compound; symmetry; system; functional; remark; result
surface decomposition of CH2C* to CHC* + H* on the Si termination of Mo5Si3(110); -; -; harmonic transition-state theory on RPBE//rev-vdW-DF2; the barrier may be too low, as DFT didn't follow the whole path; "log10(k_1/s⁻¹), forward step, T = 200 °C 1.2; log10(k_1/s⁻¹), forward step, T = 300 °C 3.3; log10(k_1/s⁻¹), forward step, T = 400 °C 4.9; base-10 logarithm of the per-site reverse rate constant in s⁻¹ at 300 °C and unit coverages 5.8"
β-gallium oxide; C2/m, no. 12; V(Ga)-V(O) associate, charge -1, on the Ga site with 4 O at 1.84 to 1.87 Å, the Ga site with 4 O at 1.84 to 1.87 Å, the O site with 3 Ga at 1.84 to 1.94 Å and the Ga site with 4 O at 1.84 to 1.87 Å, atom: Ga with 6 O at 1.88 to 2.19 Å, part of the defect; r2SCAN ΔSCF; such values missed their lab check, which had only other elements; "Ga 2p core-level binding energy shift relative to the average over Ga sites in the perfect crystal -0.91 eV; initial-state contribution to the Ga 2p core-level shift relative to the average over Ga sites in the perfect crystal -0.92 eV; final-state contribution to the Ga 2p core-level shift relative to the average over Ga sites in the perfect crystal 0.01 eV"
Ga dangling bond (backed by three As) with added H near the interface of HfO2 on GaAs(110); -; 0.9 Å into the GaAs from interface 2, the lower (110) face of GaAs against HfO2; HISS; "one site in one model; a lower structure may be missing; not checked against measurements"; "dissociation energy for release of a free H atom, defect charge q = 0 in both initial and final states 3.15 eV; binding energy relative to an isolated H atom (positive if bound) with the Fermi level at the valence band maximum of GaAs 1.83 eV; hydrogen binding energy referenced to the isolated atom (Fermi energy at the center of the GaAs bandgap, positive if favorable) 2.64 eV; BE w.r.t. free H atom (positive = bound, E_F at GaAs CB edge) 2.94 eV"
3C-silicon carbide; F-43m, no. 216; point defect Sr(C), charge +4, no free-carrier scattering, 1e20 defects/cm³; PBEsol (partly with r2SCAN force constants) + T-matrix and Boltzmann transport; "the same calculation in r2SCAN missed its lab check on dopants that give free carriers; the defect's scattering is probably a little low; from a small supercell, whose images affect the defect strongly; rough, as an atom is too loosely held to be harmonic"; "mean defect-induced phonon scattering rate at 2 THz 1.6 ns⁻¹; mean defect-induced phonon scattering rate at 3 THz 4.7 ns⁻¹; mean defect-induced phonon scattering rate at 4 THz 13 ns⁻¹; mean defect-induced phonon scattering rate at 6 THz 60 ns⁻¹; mean defect-induced phonon scattering rate at 8 THz 200 ns⁻¹; mean defect-induced phonon scattering rate at 12 THz 190 ns⁻¹"
parallel bilayer of MoSe2 with its upper layer shifted 1/6 of the cell's long diagonal from AbA AbA stacking; -; at -2% biaxial strain, sites lettered from the bottom, anions in capitals, AbA BcB is at 1/3; r2SCAN+rVV10; not checked against measurements; "energy difference ΔE with respect to the AbA BcB stacking order 41.10 meV per unit cell; vertical distance between the nearest atomic planes of adjacent layers 3.630 Å; Δφ (electrostatic potential in vacuum, above minus below) -6.9 mV"
free-standing Hf0.5Zr0.5O2 slab (parent phase: polar orthorhombic Pca21, orientation: (111), cation layers: 5); -; polar axis c, Hf and Zr in alternate planes, with 1 H2O taken up on each face per 45 Å² cell; r2SCAN on r2SCAN+rVV10 geometries; not checked against measurements; parent bulk phase energy with the monoclinic (P21/c) bulk set to zero 54.6 meV per cation
Ge-doped polar orthorhombic ZrO2 (Pca2₁) with Ge on 6.25% of cation sites; -; (111) film at 0% biaxial strain, one quasi-random Zr30Ge2O64 cell; r2SCAN+rVV10; -; "mass density ρ 6.001 g cm⁻³; effective frequency of the polar lattice vibrations 293 cm^-1"
niobium trialuminide; I4/mmm, no. 139; jump of one matrix aluminum atom into an adjacent vacant aluminum site, 2.71 Å jump with fractional vector -0.5, 0.5, 0, from the 4d Al site to an equivalent one, D022 structure; RPBE; not checked against measurements; energy barrier E_b 0.48 eV
the reaction CF3C(O)2CHC(O)CF(O)O* → CF3C(O)2CHCO* + OCFO* on Cu(111); -; -; optB88-vdW//rev-vdW-DF2; the same calculation in rev-vdW-DF2 missed its lab check; forward barrier E_a,fwd, referenced to the adsorbed reactant 0.50 eV
substitutional Ga at the Al site 4.2 Å below the Al/Ni-terminated NiAl(110) surface; -; -; BEEF-vdW on rescaled rev-vdW-DF2 geometries; the same calculation in rev-vdW-DF2 missed its lab check on pure metals; energy change on replacing one aluminum atom with gallium drawn from gaseous GaH3 less 3/2 H2, the removed atom going to solid aluminum -0.75 eV
gas-phase reaction Si(CH3)3(OCH3) + SiF(OSiH3)3 → SiF(CH3)3 + Si(OCH3)(OSiH3)3; -; "second reactant: a molecular model of a fluoride; surface modeled: silica"; PW6B95-D3(BJ)//ωB97X-D3(BJ); not checked against measurements; enthalpy of reaction at 298 K -11.7 kJ mol⁻¹
InGaZnO4 (amorphous, low density, 4.75 g/cm³); -; "Ga atom (bonded to 4 O; 3.26 Å from the defect) at an O vacancy holding one H (charge +1; as H on metal; the missing O was bonded to 1 Ga and 2 Zn; nearest metals Ga at 1.8 Å, Zn at 2.1 Å, Zn at 2.8 Å, In at 3.1 Å and Ga at 3.7 Å)"; HSE06 on r2SCAN geometries; "such values missed their lab check; a learned potential made the glass"; ⁷¹Ga quadrupolar coupling constant C_Q 21.5 MHz